Calculated properties

Calculations on polar orthorhombic (Pca21) ZrO2 with uncompensated vacancies on 1.56% of the O sites ((001) film at 0% biaxial strain, Zr32O63 cell, uniform polarization reversal with oxygen crossing the cation planes, through Pbcm) with r2SCAN+rVV10 yield a mean anion shift relative to the cation sublattice of 0.694 Å and an effective anion charge averaged over the switching path of -2.02 e.
With DD-PBE0 on HSE06 geometries, we obtain for Mn$_{\mathrm{Zr}}$ in monoclinic ZrO$_{2}$ (charge -2, spin 5/2, about C1 symmetry, nucleus: O with 2 Zr at 1.97 to 2.08 Å and 1 Mn at 2.09 Å, 2.09 Å from the atom with the most spin) an isotropic hyperfine interaction with the oxygen-17 nucleus of -7.88 MHz, a ¹⁷O dipolar hyperfine coupling T (A∥ = a$_{iso}$ + 2T) of -1.20 MHz, a ¹⁷O quadrupole coupling constant of 0.32 MHz and a site spin magnetisation (Voronoi-cell integration) of 0.052 electrons.
Calculations on a single H trapped at an O vacancy in amorphous In–La–O with an In:La cation ratio of 5:1 with HSE06 (relaxed in HSE06) (remark: a learned potential made the glass; not checked against measurements; in r2SCAN it would probably ionise first at some sites) yield a standard deviation among sites of the lowest single-hop barrier for hydrogen hopping from a metal to a hydroxyl, charge state +1 of 0.33 eV and a SD over sites of the lowest one-hop barrier, H moving among the metal atoms, q = +1 of 0.41 eV.
With TASK on r2SCAN+rVV10 geometries, we obtain for an MFM capacitor at 0 V (ferroelectric: Pca21 Hf$_{0.5}$Zr$_{0.5}$O$_{2}$ (001), both electrodes: Si-terminated CoSi$_{2}$ (001)) (8 cation planes thick, ordered alloy, fluorite-type CoSi2 strained to fit the film, abrupt single-domain model, polarization counted from cubic fluorite, with 1/2 O removed and 1/2 N added for each outermost cation at its top interface, polarized toward the top interface) (remark: not checked against measurements; the electrode is strained by up to 5.1%) a top-interface n-type SBH change from its stoichiometric value of 0.55 eV.
With PBE0-D3(BJ), we obtain for the gas-phase reaction Al(Me-amd)I2 → Al(CH3)I2 + CH3NCNCH3 (Me-amd: N,N'-dimethylacetamidinate) (remark: the same calculation in ωB97M-V missed its lab check on main-group barriers; the saddle lies below the separated products; a bond opens before this saddle, over an unknown barrier) an Eyring activation entropy at 298 K and 1 bar (single step) of 8 J/(mol K).
With RPBE, we obtain for Mg substituting for Ni at the Σ5 (310)[001] symmetric tilt grain boundary in fluorite NiSi2 (one solute atom per 0.92 nm²) (remark: not checked against measurements) a segregation energy at the most stable site, relative to a substitutional site in bulk NiSi$_{2}$ (negative = favorable segregation) of -2.55 eV.
With r2SCAN, we obtain for tetragonal (P42/nmc) HfO2 with C on 1.56% of the anion sites and compensating vacancies on 1.56% of the O sites (stress-free, Hf32CO62 cell) (remark: the same calculation in r2SCAN+rVV10 missed its lab check; the tetragonal cell is distorted, and is tetragonal only on average) a ΔE vs. Pca2_1 of 40.5 meV per formula unit.
Calculations on the gas-phase dissociative electron attachment e⁻ + B(NH2)(NHtBu)2 → B(NH2)(NHtBu)⁻ + NHtBu with PBE0-D3(BJ)//ωB97X-D3(BJ) (remark: not checked against measurements) yield a thermochemical threshold E$_{th}$(0 K) of 4.78 eV.
Calculations on the aqueous cleavage of the Ge-O bond of Ge(GeH3)2(OH)-OGeH3 (a cluster model of germanium's native oxide) by H3PO4 (3 further explicit waters, etchant at 1 mol/L, associative path) with ωB97M-V/C-PCM//B3LYP-D4 (remark: this method missed its lab check) yield a Gibbs energy change ΔG for forming the prereaction complex from the separated reactants at 25 °C of 17.0 kJ/mol, a ΔG‡(TS1) vs. separated reactants (Ge–O formation + H transfer, 25 °C) of 68.6 kJ/mol, a ΔG of the first intermediate (adduct) vs. separated reactants at 25 °C of 25.4 kJ/mol, a ΔG of TS2 vs. separated reactants (H transfer, 25 °C) of 34.6 kJ/mol, a Gibbs free energy change from the separated reactants to the second intermediate, an adduct, at 25 °C of 43.6 kJ/mol and a Gibbs free energy at 25 °C of the 3rd activated complex (Ge-O bond scission plus 2 hydrogen transfers) minus that of the isolated reactants of 45.4 kJ/mol.
With HSE06, we obtain for interstitial O near the interface of amorphous HfO2 on amorphous In2O3 (6.9 Å into the amorphous In2O3 from interface 1, bonded to 2 O at charge +2, bonded to 4 In at charge -2) (remark: one site in one model; its depth differs with its charge) an integrated spin density in charge state -1 of 1 μB, a d$_{min}$ of the O atom (bond to In, q = -1) of 2.196 Å, a q$_{IAO}$(O), charge state -1 of -0.56 e and a largest atomic Hirshfeld spin population, on O, charge state -1 of 0.66 μB.
Calculations on the reaction of gaseous Ru(CH2CHCH2)2(cod) with AlCl3 to give Ru(CH2CHCH2)(cod)Cl and Al(CH2CHCH2)Cl2 (cod: 1,5-cyclooctadiene) with transition-state theory with Eckart tunneling on PBE0-D3(BJ)//ωB97X-D3(BJ) (remark: not checked against measurements; in ωB97M-V at 300 °C it's limited by the products' separation, so only an upper bound) yield a log10 of the high-pressure-limit rate constant (cm³ molecule⁻¹ s⁻¹) at 100 °C of -23.0, a log10 of the high-pressure-limit rate constant (cm³ molecule⁻¹ s⁻¹) at 200 °C of -19.5, a log10 of the high-pressure-limit rate constant (cm³ molecule⁻¹ s⁻¹) at 300 °C of -17.3 and a log10 of the high-pressure-limit rate constant (cm³ molecule⁻¹ s⁻¹) at 400 °C of -16.0.
With LAK on r2SCAN geometries, we obtain for an O atom (bonded to 2 Ga and 1 Zn; 2.10 Å from the defect) at an O vacancy holding two H (charge +2; as one H on metal and a hydroxyl; the missing O was bonded to 2 Ga and 1 Zn; nearest metals Ga at 1.8 Å, Ga at 2.1 Å, Zn at 2.5 Å, Ga at 2.9 Å and Ga at 3.1 Å) in amorphous Ga-Zn mixed oxide with a molar Ga-to-Zn ratio of 5:1 (remark: such values missed their lab check; a learned potential made the glass) an oxygen-17 quadrupolar coupling C_Q of -4.48 MHz.
With HSE06 on r2SCAN geometries, we obtain for Ta_Si at the perfect screw dislocation in cubic Si in Fd$\bar{3}$m, no. 227 (Burgers vector 1/2⟨110⟩, line along ⟨110⟩, core structure: glide set, reconstructed with a double period, one defect per 15.4 Å of line) (remark: not checked against measurements) a thermodynamically stable defect charge state at the core, midgap Fermi level of 0.00 e, a thermodynamically stable defect charge state in bulk, midgap Fermi level of 0.00 e, a (+1/0) transition level above the bulk valence band maximum for the defect at the dislocation core of 0.30 eV, a (0/-1) transition level above the bulk valence band maximum for the defect at the dislocation core of 0.83 eV, a bulk defect level (+1/0) above E$_{v}$ of 0.36 eV and a bulk defect level (0/-1) above E$_{v}$ of 0.81 eV.
Calculations on I* on Si-terminated TaSi$_{2}$(10$\bar{1}$2) with Cl preadsorbed at a coverage of 9.2 nm⁻² (1.53 nm² cell) with RPBE//rev-vdW-DF2 (remark: the same calculation in rev-vdW-DF2 missed its lab check on clean surfaces; the surface itself rearranges; the layer has a lower arrangement that the search missed; may include a further rebuilding of the surface; the layer is metastable) yield an adsorption energy (negative values indicate binding) of -0.36 eV and an adsorption energy penalty vs. the clean surface (positive = weaker binding) of 1.68 eV.
Calculations on a surface N atom (bonded to 5 Ta, and to Si of the adsorbate; 0.6 Å below the adsorbate-free surface's top heavy atom) beside intact adsorbed SiH2(NHtBu)2 on clean c-TaN(100) with a distorted structure (coverage 0.65 per nm²) with r2SCAN on r2SCAN+rVV10 geometries (remark: the thin slab distorts; the surface is metastable, as it has a lower form) yield a Bader charge on N in the ground state of -2.02 e and a final-state Bader charge of N, including the core-hole charge of -1.61 e.
With r2SCAN+rVV10, we obtain for the removal of one surface atom as SiO(g) on initially bare Si$_{0.5}$Ge$_{0.5}$(100)-p(2×2) with buckled dimers after adsorption of 6.5 O per nm² (1.23 nm² cell) (remark: not checked against measurements; a rebuilt layer, which a real surface needn't reach; an upper bound; one random arrangement of the alloy) a ΔE$_{rem}$ (minimum over sites found, any ligands supplied by the surface) of 3.53 eV.
With transition-state theory with Eckart tunneling on r2SCAN-D4//ωB97X-D3(BJ), we obtain for the gas-phase formation of SiH$_{3}$F and BH$_{2}$F from SiH$_{2}$F$_{2}$ and BH$_{3}$ via ligand exchange (remark: not checked against measurements) a log10 of the high-pressure-limit rate constant (cm³ molecule⁻¹ s⁻¹) at 100 °C of -18.7, a log10 of the high-pressure-limit rate constant (cm³ molecule⁻¹ s⁻¹) at 200 °C of -17.6, a log10 of the high-pressure-limit rate constant (cm³ molecule⁻¹ s⁻¹) at 300 °C of -16.8 and a log10 of the high-pressure-limit rate constant (cm³ molecule⁻¹ s⁻¹) at 400 °C of -16.2.
With PBEsol on r2SCAN+rVV10 geometries, we obtain for wurtzite Al$_{0.67}$Sc$_{0.33}$N(0001) grown on Pt(111) and capped with Pd(111), under short-circuit conditions (8 cation planes thick, ordered alloy with zigzag chains of the rarer cation, fcc Pt and fcc Pd strained to fit the film, abrupt single-domain model) (remark: not checked against measurements; such voltages were far off in lab checks, mostly with the wrong sign) an internal bias voltage at zero displacement field (top minus bottom electron barrier height) of -0.05 V.
With rev-vdW-DF2//r2SCAN+rVV10, we obtain for the reaction NH3(g) + CH3* → NH2* + CH4(g) (exchange with a surface group; the molecule's H atom bonds to the surface group's C atom, and the rest of the molecule stays on the surface) at a surface Ga atom on otherwise clean GaN(10-10), with one Sc atom in the nearest like top site that isn't bonded to the site (a neighbouring N bears H, 1.32 nm² cell) (remark: not checked against measurements; the barrier may be largely the molecule's release from another site) an activation energy from the adsorbed state of 1.54 eV, an E$_{TS}$ relative to separated reactants of 0.09 eV and a reverse barrier height with respect to the products in their adsorbed state of 1.49 eV.
Calculations on Ge$_{\mathrm{As}}$ in cubic ordered AlSb$_{0.75}$As$_{0.25}$ in P$\bar{4}$3m, no. 215 (an ordered alloy) with HSE06 (remark: not checked against measurements) yield a maximum stable charge state of 0.00 e and a minimum stable charge state of -1 e.
With a mean-field microkinetic model on optB88-vdW//rev-vdW-DF2 (worse than guessing on published processes), we obtain for thermal ALD of TiSi from the precursor TiI4 with Si2Cl6 as second and H2 as third reactant on Si-terminated TiSi(210) (axes b < c < a) (doses: 10 Pa for 2 s then 100 Pa for 10 s then 100 Pa for 10 s, with 5 s purges) (remark: this model missed its lab check; some by-products' volatility is assumed; etching; that may be false, as this functional puts deposition too far uphill; etching may be this functional's error) a net growth per cycle of silicon at a deposition temperature of 400 °C of -0.33 atoms/nm² and a net growth per cycle of titanium at a deposition temperature of 400 °C of -0.33 atoms/nm².
Calculations on acidic hydrolytic cleavage of the Sn-O bond joining SnF$_{3}$ and OSi(OH)$_{3}$ by H$_{3}$O⁺ in aqueous solution, as a cluster model of tin silicate (3 further explicit waters, etchant at 1 mol/L, hydrolysis) with ωB97M-V/SMD//B3LYP-D4 (remark: this method missed its lab check; the metal has fewer neighbors than in many solids, so may react far more easily than its film; the metal may hold too few waters; ωB97M-V's barriers on metals are below measured ones; forms with a further bridge, which can be much lower, were left out) yield a Δ‡G at 25 °C (greatest increase from the reactants or any preceding local minimum) of 46.7 kJ/mol and a decadic logarithm of the Eyring–Polanyi rate per bond in s⁻¹ at 25 °C with etchant at 1 mol dm⁻³ of 4.6.
Calculations on a ferroelectric Pca2_1 Hf$_{0.5}$Zr$_{0.5}$O$_{2}$(001) film sandwiched between Mo(110) electrodes under short-circuit conditions (8 cation planes thick, ordered alloy, bcc Mo strained to fit the film, abrupt single-domain model, polarization counted from cubic fluorite, with Ta in place of all the outermost cations and 1/2 O added for each outermost cation at its top interface, polarized away from the top interface) with RPBE on r2SCAN+rVV10 geometries (remark: not checked against measurements) yield an electric field in the film perpendicular to the interfaces (positive in the polarisation direction) of -3.3 MV/cm.
With PBEsol, we obtain for the band of the symmetric Ge-O stretch of OH bonded to Ge (one mode per cell) at the reacting site before the step Ge-O-H* + HfCl4 → Ge-O-HfCl3* + HCl (earlier: GeCl4 binds at O-H and loses Cl as HCl, then H2O replaces the grafted group's Cl with OH, releasing HCl (three times)) on (101) surface of α-cristobalite SiO$_{2}$ with 4.9 Q³ silanols/nm² (1.6 nm² cell) (remark: not checked against measurements; less sure, as it couples to atoms that were held) an out-of-plane IR intensity per cell of 0.1 km/mol.
Calculations on the product complex of the gas-phase abstraction Cu(iPr-amd) + O → Cu(CH3CH(CH3)NC(CH2)NCH(CH3)CH3) + OH (triplet; iPr-amd: N,N'-diisopropylacetamidinate) with r2SCAN-D4//ωB97X-D3(BJ) (remark: not checked against measurements) yield a 298 K enthalpy referenced to the isolated reactants of -386.6 kJ/mol.
Calculations on the (111) surface of BeSe in F-43m (20.9 Å slab, with a stepped cut in a cell of 7.31 × 7.31 Å at 60°, on one of the slab's two faces, for the Se atom 0.10 Å below the outermost atom) with r2SCAN (remark: may depend on the slab's thickness) yield a Bader charge of -1.58 e and a shortest selenium-beryllium distance of 2.17 Å.
Calculations on the aqueous cleavage of the Sn-O bond of SnF3-OSn(OH)3 (a cluster model of SnO2) by acid hydrolysis with H3O⁺ (3 further explicit waters, etchant at 1 mol/L, hydrolysis) with r2SCAN-D4/SMD//B3LYP-D4 (remark: this method missed its lab check; the metal has fewer neighbors than in many solids, so may react far more easily than its film; the metal may hold too few waters; ωB97M-V's barriers on metals are below measured ones; forms with a further bridge, which can be much lower, were left out) yield a Δ‡G at 25 °C (greatest increase from the reactants or any preceding local minimum) of 63.6 kJ/mol and a decadic logarithm of the Eyring–Polanyi rate per bond in s⁻¹ at 25 °C with etchant at 1 mol dm⁻³ of 1.7.
Calculations on V_O near the Al$_{2}$O$_{3}$/Si(001) interface (0.5 Å into the amorphous Al2O3 from interface 2, the lower (001) face of Si against Al2O3, at a site bonded to 1 Al + 1 Si) with TASK (remark: one site in one model; includes a wider rearrangement of the stack; not converged with the cell's size; a lower structure may be missing; the same calculation in HSE06 missed its lab check) yield a Hubbard U of the defect level, U_eff, with q = +1 as the middle charge state of -1.49 eV.
With PBE0-D3(BJ)//ωB97X-D3(BJ), we obtain for the gas-phase oxidative addition Ru(acac)2(CO) + HI → RuH(acac)2I(CO) (acac: acetylacetonate) (remark: the same calculation in ωB97M-V missed its lab check on activation energies) a H(TS) − ΣH(isolated starting reactants) at 298 K for step 1 of 2 on the singlet path of -23.8 kJ/mol.
Calculations on the gas-phase insertion RuCl2(CO)3 + SiCl2 → Ru(SiCl3)Cl(CO)3 with r2SCAN-D4//ωB97X-D3(BJ) (ωB97X-V for some structures) (remark: the same calculation in ωB97M-V missed its lab check on activation energies) yield a H(TS) − ΣH(isolated starting reactants) at 298 K for step 2 of 2 on the singlet path of -219.9 kJ/mol.
With ωB97M-V//ωB97X-D3(BJ), we obtain for the gas-phase dissociative electron attachment e⁻ + MgCp2(OH2) → MgCp(OH2)⁻ (as loosely held pieces) + Cp (remark: not checked against measurements) a thermochemical threshold E$_{th}$(0 K) of 2.44 eV.
Calculations on the reaction CCCHCHO* + O* → CCCHCO* + OH* on Rh(100) with harmonic transition-state theory on RPBE//rev-vdW-DF2 yield a common logarithm of the rate constant of the forward reaction in s⁻¹ per site, at 200 °C and unit coverages of -1.3, a common logarithm of the rate constant of the forward reaction in s⁻¹ per site, at 300 °C and unit coverages of 1.2, a common logarithm of the rate constant of the forward reaction in s⁻¹ per site, at 400 °C and unit coverages of 2.9 and a log10 of the reverse rate coefficient in s⁻¹ per surface site at 300 °C, for unit coverages of the reacting species of -1.5.